Calculated properties

* 4H-SiC (P63mc), Cl on C's site next to Ti on Si's site, 4H polytype, charge +1, spin 1, on the quasi-cubic site of C and the quasi-cubic site of Si, about Cs symmetry: r2SCAN on HSE06 geometries (remark: the ground state is unsure) N↑ − N↓ summed over all C atoms 0.37 electrons, N↑ − N↓ summed over all Cl atoms 0.06 electrons, N↑ − N↓ summed over all Si atoms 0.88 electrons, N↑ − N↓ summed over all Ti atoms 0.70 electrons